Formula  Space group  Case  Functional  Result  expt.
titanium dioxide (TiO$_{2}$)  Fd$\bar{3}$m, No. 227  at p = 3 GPa  DFT (PBE)  a 8.317 angstrom; calculated density 1.844 g/cc; avg. NN distance r$_{NN}$ 1.801 angstrom; minimum first-shell coordination distance d$_{min}$ of O 1.801 angstrom; longest O bond length in the first coordination shell 1.801 angstrom; relative volume variation -3.066 %  TiO2 (phase not stated) at ambient pressure: density 4.26 g/cm³ (theoretical density)
NiPdSi$_{2}$  Pmn2$_{1}$, No. 31  -  DFT (PBE)  a 3.415 angstrom; lattice parameter b 5.428 angstrom; c 5.918 angstrom; calculated density 6.699 g/cc; avg. NN distance r$_{NN}$ 2.357 angstrom; minimum first-shell coordination distance d$_{min}$ of Ni 2.359 angstrom  -
wurtzite aluminum antimonide  P6$_{3}$mc, No. 186  -  DFT (PBE)  a 4.390 angstrom; c 7.223 angstrom; calculated density 4.098 g/cc; avg. NN distance r$_{NN}$ 2.692 angstrom  AlSb (F-43m): density 4.3 g/cm³
DyFeSb3  P63/mmc  -  DFT (PBE)  a 7.771 angstrom; c 4.821 angstrom  -
ordered Cd$_{0.5}$Zn$_{0.5}$Ga$_{2}$O$_{4}$  C2/m, No. 12  -  DFT (PBE)  a 10.41 angstrom; lattice parameter b 6.151 angstrom; c 5.995 angstrom; calculated density 6.114 g/cc; avg. NN distance r$_{NN}$ 1.961 angstrom; interaxial angle β in the conventional cell 124.2 °  -
MgZnO2  R3m  -1.6% biaxial strain in the (0001) plane  DFT (PBE)  a 3.218 angstrom; c 16.08 angstrom; calculated density 4.202 g/cc; avg. NN distance r$_{NN}$ 1.978 angstrom; minimum first-shell coordination distance d$_{min}$ of O 1.967 angstrom; longest O bond length in the first coordination shell 1.998 angstrom  -
Co4C2AsCl  P-6m2  at 4 GPa  DFT (r2SCAN)  a 2.992 angstrom; c 10.90 angstrom; calculated density 7.276 g/cc; avg. NN distance r$_{NN}$ 2.079 angstrom; minimum first-shell coordination distance d$_{min}$ of C 1.902 angstrom; longest C bond length in the first coordination shell 2.004 angstrom  -
ordered W$_{0.5}$Mo$_{0.5}$S$_{1.75}$Se$_{0.25}$  Cm, No. 8  biaxial ε$_{∥}$ = -1.2%, (100) plane  PBE+D3(BJ)  a 25.14 angstrom; lattice parameter b 3.128 angstrom; c 5.417 angstrom; calculated density 6.890 g/cc; avg. NN distance r$_{NN}$ 2.405 angstrom; minimum first-shell coordination distance d$_{min}$ of S 2.387 angstrom  -
Ge$_{2}$Bi$_{2}$Te$_{5}$  R3m, No. 160  -  rev-vdW-DF2  a 4.288 angstrom; c 53.99 angstrom; calculated density 6.961 g/cc; avg. NN distance r$_{NN}$ 2.990 angstrom  Ge2Bi2Te5 (trigonal, P-3m1): density 7.244 g/cm³ (calculated from lattice parameters)
GeBiSbTe4  I-4m2  -  DFT (PBEsol)  a 6.080 angstrom; c 11.92 angstrom; calculated density 6.888 g/cc; avg. NN distance r$_{NN}$ 2.991 angstrom  -
Ni$_{2}$CoGeSi$_{2}$  Pm, No. 6  -  DFT (PBEsol)  a 4.728 angstrom; lattice parameter b 3.203 angstrom; c 9.249 angstrom; calculated density 7.236 g/cc; avg. NN distance r$_{NN}$ 2.329 angstrom; interaxial angle β in the conventional cell 90.02 °  -
Pt5Pd3Si8  Pm  at 4.5 GPa  DFT (PBEsol)  a 5.517 angstrom; lattice parameter b 3.533 angstrom; c 11.85 angstrom; calculated density 10.92 g/cc; avg. NN distance r$_{NN}$ 2.416 angstrom  -